Computed values

B6As5N in P31m by GLLB-SC → effective mass of electrons 0.32 m_e
Sc3Rb2KTe6 in Cm by WC (remark: doubtful) → effective mass of electrons 0.71 m_e
TaK2FrO4 in I-42m by r²SCAN → effective mass of electrons 0.48 m_e
AgSbS in Pnma by r²SCAN (remark: doubtful) → effective mass of electrons 0.08 m_e
Ni2NbPO7 in Cm by PBEsol (remark: not the ground state; doubtful) → effective mass of electrons 2.01 m_e
HfPb2OS3 in Immm by AM05 → effective mass of electrons 0.21 m_e
TaLaBa2S6 in R-3 by r²SCAN → effective mass of electrons 0.48 m_e
Ga2MgSeS2Te in P1 by PBEsol → effective mass of electrons 0.21 m_e
AlAcLi2Te2SeS in Cm by r²SCAN → effective mass of electrons 0.69 m_e
TaAu3SSe3 in R3m by PBEsol → effective mass of electrons 0.18 m_e
PtCd2O4 in Pbam by r²SCAN → effective mass of electrons 0.27 m_e
MgGeO3 (magnesium metagermanate) in C2/m by SCAN+rVV10 → effective mass of electrons 0.36 m_e
Be2Ge2PBiAs2 in C2 by r2SCAN+D3(BJ) → effective mass of electrons 0.35 m_e
ZnCdRb2F6 in Fm-3m by PBEsol → effective mass of electrons 0.42 m_e
ScLiSeTe in P3m1 by MVS → effective mass of electrons 1.11 m_e
Cd4MgSe2Te3 in R3m by r²SCAN → effective mass of electrons 0.12 m_e
GaRbCs2F6 in R-3 by HSE06 → effective mass of electrons 0.44 m_e
BAl2As2Sb in Pm by mBJ → effective mass of electrons 0.39 m_e
Ag2Ba2SeTeH2 in P4mm by HISS+SOC → effective mass of electrons 0.26 m_e
Na2B2ZrO6 in R-3m by PBEsol → effective mass of electrons 0.73 m_e
LuSr2SbO6 in C2/m by AM05 → effective mass of electrons 0.40 m_e
CdMg3Se2STe in Cm by r²SCAN → effective mass of electrons 0.22 m_e
AgHg2AlS4 in I-42m by vdW-DF3-opt1 → effective mass of electrons 0.08 m_e
ZnZrO3 (zinc zirconate) in R3c by r²SCAN → effective mass of electrons 0.51 m_e